DFT results

compound, symmetry, case, theory, remark, result, experiment
B2 CoAl, Pm-3m, +0.5% biaxial strain in the (001) plane, LDA, -, lowest q = 0 optical phonon frequency ν_opt (minus sign if imaginary) 341.9 cm^-1, -
CuAsF4, Cmmm, -, GGA-PBEsol, -, density 4.439 g/cm3; average nearest-neighbor distance 2.083 angstrom; cell length a 6.749 angstrom; b-axis lattice constant 7.139 angstrom; unit-cell parameter c 3.329 angstrom; average Cu-site bond length (6 nearest neighbors) 2.169 angstrom, -
Sb2Se2Te, R-3m, -1% biaxial strain in the (0001) plane, r2SCAN+rVV10, -, computed band gap Eg 0.60 eV, -
Nb2AlC MAX phase, -, -, GGA-PBE, -, density of states within about 0.2 eV of the Fermi energy 0.410 states/eV per atom, -
Ge4SnSiN8, R3m, (0001) plane strained biaxially by +0.5%, PET-OMat-S+D3(BJ) (machine-learned potential), -, volume per atom 10.3 Å³/atom, -
In5P3As2, R3m, -, PET-OMAD-S (machine-learned potential), -, E_f -0.20 eV per atom, -
cubic barium titanium oxide, Pm-3m, -, LDA, -, cell length a 3.952 angstrom; density 6.274 g/cm3; average nearest-neighbor distance 2.140 angstrom; minimum distance from Ba to its nearest neighbors 2.794 angstrom; largest Ba–ligand distance in the first coordination shell 2.794 angstrom, "a = 3.98 Å (E2_1 (perovskite type)), density = 6.017 g/cm³ (cubic, above 393 K)"
MnNiF4, Cmmm, -, GGA-PBE, without LO-TO splitting, highest Γ-point phonon frequency 423 cm^-1, -
Zn4S3Se, P3m1, +0.5% biaxial strain in the (0001) plane, HSE06@PBE, -, computed smallest valence-to-conduction band gap at the same k-point 2.731 eV, -
vacancy-ordered double perovskite cesium hexabromoplatinate(IV), -, -, GGA-PBE, -, volume per atom 37.5 Å³/atom, -
NbSi7C8, P3m1, (0001) plane strained biaxially by +1.5%, GGA-PBEsol, "doubtful: the average over energy may be far from the value at the Fermi level itself, and can even change the other way", density of states within about 0.4 eV of the Fermi energy 0.127 states/eV per atom, -
MgSnPAs, R3m, -, PET-MAD-S 1.6 (machine-learned potential), -, E_f -0.31 eV per atom, -
Pd3Fe, Pm-3m, on the lattice of Co3Fe, PET-OMat-S (machine-learned potential), -, "longitudinal sound velocity vl (polycrystalline) 8.046 km s⁻¹; speed of sound (shear waves, polycrystal) 3.652 km s⁻¹; θD^el 550.2 K", -
BaCaTi2O6, I-42m, +3.6% biaxial strain in the (100) plane, rigid-ion Morse (force field), doubtful, volume per atom 12.8 Å³/atom, -
silver copper oxide (AgCu3O2), Cmce, (001) plane strained biaxially by -2%, GGA-PBE, -, electron band mass 1.29 m_0, -
thallium manganese fluoride (Tl2MnF4), P4122, -, r²SCAN, -, largest local magnetic moment (spin contribution) 4.610 Bohr magnetons, -
tetragonal perovskite lead titanium oxide, -, (100) plane strained biaxially by +3.6%, GW (G0W0@PBE), -, computed band gap Eg 3.34 eV, -
Pt2GeSi, P4mm, -, PET-OMat-S (machine-learned potential), without LO-TO splitting, highest Γ-point phonon frequency 325 cm^-1, -
CuAu-ordered Ga2PAs, P-4m2, -, MACE-MPA-0 (machine-learned potential), -, G_Hill 41.65 GPa; aggregate Young's modulus Y (VRH) 105.7 GPa; stiffness matrix element C11 136.7 GPa; stiffness matrix element C12 35.38 GPa; stiffness matrix element C13 55.82 GPa; stiffness matrix element C33 117.7 GPa, -
lithium cobalt tantalum oxide (Li2Co3TaO8), R-3m, -, GGA-PBE, doubtful, average ε∞ 7.855; directionally averaged long-wavelength refractive index 2.803, -
titanium cobalt silicide (TiCoSi), Pnma, uniaxial strain ε = +1.5% along [010], optB88-vdW, -, computed band gap Eg 0.00 eV, -
Zr3TiSe8, Pmm2, -, GFN1-xTB (tight binding), doubtful: it relaxed to a cell whose proportions differ from the given one's by over 8%, computed smallest valence-to-conduction band gap at the same k-point 0.324 eV, -
intermetallic ScIrPd, Imma, -, RPBE, -, density of states within about 0.2 eV of the Fermi energy 0.934 states/eV per atom, -
RuNi6Al, P4/mmm, +1.6% uniaxial strain along [110], GGA-PBE, -, net magnetic moment μ 0.46 μB per atom, -